Simulation summary

[PET-MAD, on structures that it relaxed and DFT didn't] Co4Ge3As [Pm], (011) surface (remark: on the GeAs side of (011), next to Co): dissociation barrier of adsorbed H₂ (MLIP, on MLIP-relaxed structures) = 0.10 eV, H₂ dissociation TS energy from a machine-learning potential on structures it optimized = -0.17 eV
[PET-MAD, on structures that it relaxed and DFT didn't] Ni18SiSb17 [P-62m], (10-10) surface (remark: on (10−10), next to Ni): dissociation barrier of adsorbed H₂ (MLIP, on MLIP-relaxed structures) = 0.11 eV, H₂ dissociation TS energy from a machine-learning potential on structures it optimized = -0.15 eV, co-adsorption energy of neighbouring H₂ fragments from a machine-learning interatomic potential at its own optimised geometries = -0.95 eV